{"formula": "BaCu2Se2", "sg": "Pnma", "case": "interstitial H, in the growth that favours it most", "xc": "r2SCAN with HSE06 band edges", "formation energy with Fermi level in mid gap [eV]": 1.91}